Simulation summary

Within DFT-r2SCAN, Ir5O15Sr6 in R32, rhombohedral is found to have an effective density of valence states at 300 K of 6.7e+20 per cm³, a distance to the next valence band of its spin of 0.15 eV and a distance to the valence top of the other spin of 0.02 eV.
Fe2TiO4 in C2/c was studied in r²SCAN+U, where its effective density of valence states at 300 K equals 5.4e+20 per cm³, its distance to the next valence band of its spin equals 0.00 eV and its distance to the valence top of the other spin equals 0.12 eV.
CrLaMg2N4 in Pmn2_1, orthorhombic was studied in DFT-r2SCAN, where its effective density of valence states at 300 K equals 4.3e+20 per cm³, its distance to the next valence band of its spin equals 0.00 eV and its distance to the valence top of the other spin equals 1.58 eV.
F11Fe6O in Amm2, orthorhombic was studied in r²SCAN+U, where its effective density of valence states at 300 K equals 8.7e+20 per cm³, its distance to the next valence band of its spin equals 0.27 eV and its distance to the valence top of the other spin equals 0.19 eV.
AlAm3O6 in Cmc2_1, orthorhombic was studied in DFT-r2SCAN, where its effective density of valence states at 300 K equals 7.5e+19 per cm³, its distance to the next valence band of its spin equals 0.14 eV and its distance to the valence top of the other spin equals 2.90 eV.
Within r²SCAN+U, Fe3Li2O8Sn in Cc, monoclinic is found to have an effective density of valence states at 300 K of 1.7e+20 per cm³, a distance to the next valence band of its spin of 0.09 eV and a distance to the valence top of the other spin of 0.23 eV.
Within r²SCAN+U, CeScCl5 in P21/m is found to have an effective density of valence states at 300 K of 5.7e+20 per cm³ and a distance to the next valence band of its spin of 0.00 eV.
C12H22CoN4O6 in P-1, triclinic was studied in r²SCAN+rVV10, where its effective density of valence states at 300 K equals 8.4e+20 per cm³, its distance to the next valence band of its spin equals 0.05 eV and its distance to the valence top of the other spin equals 0.49 eV.
KV(SO4)2 in R-3 was studied in r²SCAN+U, where its effective density of valence states at 300 K equals 6.7e+20 per cm³, its distance to the next valence band of its spin equals 0.11 eV and its distance to the valence top of the other spin equals 1.50 eV.
Within r²SCAN+U, Cs2F6GeV in Fm-3m, cubic is found to have an effective density of valence states at 300 K of 3.6e+21 per cm³, a distance to the next valence band of its spin of 0.00 eV and a distance to the valence top of the other spin of 2.61 eV.
Within r²SCAN+U, K2UBr4F2 in C2/m is found to have an effective density of valence states at 300 K of 7.6e+19 per cm³, a distance to the next valence band of its spin of 0.23 eV and a distance to the valence top of the other spin of 0.87 eV.
Within r²SCAN+U+rVV10, AgCl4CoTl in I-4, tetragonal is found to have an effective density of valence states at 300 K of 7.4e+19 per cm³, a distance to the next valence band of its spin of 0.20 eV and a distance to the valence top of the other spin of 0.06 eV.